r2SCAN meta-GGA run on Cs interstitial in carbon-doped oxide (SiCOH) with CH3:Si = 2:3, charge +1, mean over cells (remark: the glass is a bond-switching model) finished: QTAIM charge of Cs at the transition state of migration = 0.93 e, net spin moment at the migration saddle point = 0 μB, first-neighbor distance of Cs at the saddle point for migration = 2.87 Å, E_strain of the glass (transition state of migration) = 0.68 eV